DFT results

[RPBE ΔSCF on r2SCAN+rVV10 geometries] bare Mo(110), surface Mo atom (bonded to 10 Mo, and to N of the adsorbate; 0.1 Å above the adsorbate-free surface's top heavy atom; one of 5 alike) beside reacted W(NtBu)2(NMe2)2 (split into C10H24N3W (on Mo) and C2H6N (on Mo)), coverage 0.65 per nm² (remark: its lab check passed, but had no case like this; other products may be lower): EB(Mo 3d5/2) (EF = 0, calibrated to one experimental line) = 227.83 eV, XPS chemical shift of Mo 3d5/2 from the substrate component = -0.06 eV